First-principles data

r2SCAN+rVV10//rev-vdW-DF2 gives the surface reaction HCOOH_ads → COOH_ads + H_ads on single-crystal Ru(10-15) (remark: not checked against measurements) a reaction energy relative to isolated adsorbed species, without coadsorbate interactions of -0.54 eV. ωB97M-V//r2SCAN+rVV10 gives the reaction O-H* + MoCp2H2 → O-MoH(C5H5)2* + H2 (MoCp2H2 = bis(cyclopentadienyl)dihydridomolybdenum) on OH-terminated amorphous SiO2 (4.1 OH nm⁻²) (surface cell area 1.45 nm²) (remark: not checked against measurements; one patch of a glass that a learned potential made; the reference surface relaxed to a lower form; the slab has a lower form; the surface rearranged as it relaxed) a reaction energy to the adsorbed products, relative to the separated reactants of -1.00 eV, a net reaction energy with reactants and products at infinite separation of -0.92 eV and a product desorption energy of 0.08 eV. optB88-vdW//rev-vdW-DF2 gives the reaction H2* → 2 H* on Mo(110) precovered with 4.5 N(CH3)2 per nm² (1.12 nm² cell) (remark: not checked against measurements; it may split as it lands) a reaction energy relative to isolated adsorbed species, without coadsorbate interactions of -1.25 eV. HSE06-D3(BJ)//r2SCAN+rVV10 predicts that the reaction Cl* + H* → HCl(g) (recombinative desorption) at two bonded surface atoms (Ge-Cl and Sn-H) on otherwise H-passivated Ge(110) surface (1.36 nm² supercell) (remark: not checked against measurements) has a net reaction energy to the desorbed, separated products of 1.69 eV, a reaction energy with products still adsorbed of 1.40 eV and an E_des of the gaseous product of 0.30 eV. r2SCAN+rVV10//rev-vdW-DF2 gives the reaction CH3CH(CH3)NCHCNC(CH2)CH3* → CH3CH(CH2)NCHCNC(CH2)CH3* + H* on Ni-terminated δ-Ni2Si(100) (axes b < a < c) (remark: not checked against measurements) a reaction energy relative to isolated adsorbed species, without coadsorbate interactions of 0.38 eV. optB88-vdW//r2SCAN+rVV10 predicts that the reaction butanal → C4H7O* + H* (by C-H scission) on clean Co(0001) surface (surface cell area 0.84 nm²) (remark: not checked against measurements) has a reaction energy to the adsorbed products, relative to the separated reactants of -1.36 eV. HSE06-D3(BJ)//r2SCAN+rVV10 gives the reaction CH3* + H* → CH4(g) (recombinative desorption) at two neighbouring top atoms (Ga-CH3 and Ga-H) on otherwise H-covered GaN(0001), with one Al atom in the nearest like top site that isn't bonded to the site (H on three top atoms in four, 1.05 nm² cell) (remark: not checked against measurements) a net reaction energy to the desorbed, separated products of 2.28 eV, a reaction energy with products still adsorbed of 2.07 eV and an E_des of the gaseous product of 0.21 eV. r2SCAN+rVV10//rev-vdW-DF2 gives the reaction CN* → C* + N* on Ir(111) precovered with 7.8 CH per nm² (supercell area of 1.03 nm²) (remark: not checked against measurements) a reaction energy relative to isolated adsorbed species, without coadsorbate interactions of 1.10 eV. rev-vdW-DF2//r2SCAN+rVV10 gives the reaction GeH2(g) → GeH2* (addition to dangling bonds; the Ge atom bridges the two sites) at two neighbouring rebonded atoms at a step's foot (bare Si and bare Si) on otherwise hydrogen-terminated Si(001) 2x1 surface with rebonded SB-type steps (4.73 nm² supercell) (remark: not checked against measurements) an energy change on going from the separated reactants to the product of -3.31 eV. HSE06-D3(BJ)//r2SCAN+rVV10 predicts that the reaction O-H* + B2H6 → O-B2H5* + H2 on OH-terminated amorphous Al2O3 (7.2 OH nm⁻²) (surface cell area 1.11 nm²) (remark: not checked against measurements; one patch of a glass that a learned potential made; other bonds change too; the slab has a lower form) has a reaction energy to the adsorbed products, relative to the separated reactants of -0.71 eV, a net reaction energy with reactants and products at infinite separation of -0.59 eV and a product desorption energy of 0.12 eV. r2SCAN on r2SCAN+rVV10 geometries predicts that the reaction Si-O + HF → Si-F + H-O of one molecule with one Si-O bond in non-crystalline silicon oxycarbide containing 9 atom % C but no H (simulation cell Si42C10O64) (at a typical Si–O–Si linkage of 131°, breaking bond 1.6 Å, target Si bonded to 3 O and 1 C, leaving O to 2 Si) (remark: the same calculation in r2SCAN+rVV10 missed its lab check on reaction energies; the glass is a bond-switching model; the attacked bond doesn't fully break) has an overall reaction energy from the free gas molecule and guest-free glass to the product (negative if downhill) of 0.71 eV. optB88-vdW//r2SCAN+rVV10 predicts that the reaction [C6H6N]* + WCl5 → Cl* + [C6H6N]WCl4 at a full inhibitor layer of aniline (bound by aniline → C6H6N* + ½ H2; 4.5 per nm²) on pristine TiN(100) (surface cell area 1.78 nm²) (remark: not checked against measurements; in the adsorbed product the ligand only bridges to the surface) has a reaction energy to the adsorbed products, relative to the separated reactants of -1.71 eV. r2SCAN+rVV10//rev-vdW-DF2 gives the formation of Ti(CH3)Cl2* and CH3C(CH2)CH3* from Ti(CH3C(CH2)CH3)(CH3)Cl2* on the Al-terminated (110) facet of γ-phase TiAl (remark: this method puts whole depositions too far uphill; the energy of spin polarization is rev-vdW-DF2's; the slab's lower magnetic state isn't used) a reaction energy relative to isolated adsorbed species, without coadsorbate interactions of 0.02 eV. optB88-vdW//r2SCAN+rVV10 predicts that the reaction MoCl5 → MoCl4* + Cl* at a full inhibitor layer of thiophene (bound by thiophene → C4H4S*; 2.7 per nm²) on clean W(110) surface (surface cell area 1.48 nm²) (remark: not checked against measurements) has a reaction energy to the adsorbed products, relative to the separated reactants of -1.65 eV. r2SCAN+rVV10//rev-vdW-DF2 predicts that the reaction HI* → H* + I* on Si-terminated HfSi(210) (axes b < c < a) (remark: not checked against measurements) has a reaction energy relative to isolated adsorbed species, without coadsorbate interactions of -1.39 eV. r2SCAN+rVV10//rev-vdW-DF2 gives the CH3CC* → CH2CC* + H* step on the Si-terminated IrSi(011) slab (axes b < a < c) (remark: not checked against measurements) a reaction energy relative to isolated adsorbed species, without coadsorbate interactions of 0.58 eV. optB88-vdW//r2SCAN+rVV10 gives the reaction aniline → C6H6N* + H* (by C-H scission) on clean NiSi(010) (Pnma setting, b the shortest axis) (surface cell area 1.13 nm²) (remark: not checked against measurements; the slab has a lower form) a reaction energy to the adsorbed products, relative to the separated reactants of -1.83 eV. rev-vdW-DF2 predicts that the surface reaction CCHCHCCCHO_ads → CCHCHCCCO_ads + H_ads on single-crystal Rh(211) (remark: not checked against measurements) has a reaction energy relative to isolated adsorbed species, without coadsorbate interactions of 0.04 eV. rev-vdW-DF2 gives the reaction SiOC(CH3)(CHC(CH3)(O))* → acac* + Si* on Co/Si-terminated CoSi(100) (acac: acetylacetonate) (remark: not checked against measurements) a reaction energy relative to isolated adsorbed species, without coadsorbate interactions of 0.11 eV. r2SCAN+rVV10//rev-vdW-DF2 gives the reaction SiBrI3* → SiBrI2* + I* on Si-terminated tetragonal WSi2(112) (remark: not checked against measurements; an adsorbate has partly split) a reaction energy relative to isolated adsorbed species, without coadsorbate interactions of -0.59 eV. ωB97M-V//r2SCAN+rVV10 predicts that the reaction HfCp(OMe)3 → Hf(C5H5)(OMe)2* + OMe* (HfCp(OMe)3 = (cyclopentadienyl)trimethoxohafnium) on amorphous WO3 with 4.1 OH/nm² (model of the native oxide on W) (surface cell area 1.46 nm²) (remark: not checked against measurements; one patch of a glass that a learned potential made; other bonds change too) has a reaction energy to the adsorbed products, relative to the separated reactants of -1.61 eV. r2SCAN+rVV10//rev-vdW-DF2 gives the Langmuir–Hinshelwood reaction PtF2* + H* → PtF* + HF* on the Si termination of PtSi(011) (axis convention b < a < c) (remark: this method puts whole depositions too far uphill) a reaction energy relative to isolated adsorbed species, without coadsorbate interactions of -0.28 eV. r2SCAN+rVV10//rev-vdW-DF2 predicts that the reaction CuCl* → Cu* + Cl* on Al-terminated θ-CuAl2(001) precovered with 15.7 Al per nm² (supercell area of 1.46 nm²) (remark: this method puts whole depositions too far uphill; the surface itself rearranges; an adsorbed state may be short-lived; it may split as it lands) has a reaction energy relative to isolated adsorbed species, without coadsorbate interactions of -0.46 eV. PBE0-D3(BJ) on r2SCAN+rVV10 geometries gives the reaction Si-N + H2S → Si-SH + H-N of one molecule with one Si-N bond in amorphous phase of Si3N4 (arithmetic mean across 3 typical bonds) (remark: the same calculation in r2SCAN+rVV10 missed its lab check on reaction energies; a learned potential made the glass; many such bonds gave no path; at some sites the attacked bond doesn't fully break) an overall reaction energy from the free gas molecule and guest-free glass to the product (negative if downhill) of 2.37 eV.